Calculated properties

Q: What does r2SCAN meta-GGA give for C4H9NO4Se (Pc) (at 1 GPa)?
A: The effective mass of electrons is 2.60 m_0.

Q: What does DFT (PBEsol) give for Mg3Cd2HgTe6 (Cm) (-3% uniaxial strain along [100])?
A: The effective mass of electrons is 0.10 m_0.

Q: What does optB88-vdW give for Tl2Ga2SeTe3 (Fmm2)?
A: The effective mass of electrons is 0.37 m_0.

Task: estimate the LDA+U result for tetragonal ordered Zr<sub>0.5</sub>Ti<sub>0.5</sub>O<sub>2</sub> (No. 109) (under 12 GPa pressure).
Answer: effective mass of electrons 0.99 m_0